First-principles data

With r2SCAN, we obtain for Co8B3C (space group C2/m) a mean C–neighbor distance (6 nearest neighbors) of 1.907 angstrom and a mean B–neighbor distance (6 nearest neighbors) of 1.990 angstrom.